Simulation summary

Q: What does HSE give for cubic Ba3 Mg1 O1 (Pm-3m) (-1% biaxial strain in the (001) plane)?
A: The DOS near EF (about ±0.2 eV) is 0.762 states/eV per atom, the E(ε) − E(0) is 0.307 meV per atom and the average in-plane normal stress (+ tensile, − compressive) is -0.119 GPa.

Q: What does PET-OMAD-S (machine-learned potential) give for tetragonal Cs1 Mg1 Na1 Se2 (I-4m2)?
A: The formation enthalpy is -1.16 eV atom⁻¹.